Task: estimate the PBEsol result for the fcc Rh(111) / 4 atomic planes of W2N (fcc metal with ordered N in half of its octahedral holes)(001) / fcc Rh(111) junction (layers named in order from the bottom, domain matching 15:5:15 in surface cells, strain within 2%, close-packed rows offset in azimuth by 4° then 4° relative to the preceding layer, two leads crystallographically aligned) (remark: the same calculation in r2SCAN missed its lab check; an idealized interface; a layer is distorted or partly rebuilt; a lower structure may exist).
Answer: thermodynamic work of adhesion, upper rhodium on W$_{2}$N 4.25 J m⁻²

Task: estimate the r²SCAN result for the fcc Rh(111) / 2 atomic planes of bcc Mo(110) / fcc Rh(111) junction (listed from the bottom up, matched at 6:5:6 surface cells, strained by up to 3%, each crystal's close-packed rows turned from the last one's by 19° then 19°, the two leads twinned) (remark: this method missed its lab check; an idealized interface; it has moments that may be an artifact).
Answer: work of adhesion between the Mo and the upper Rh 4.73 J m⁻²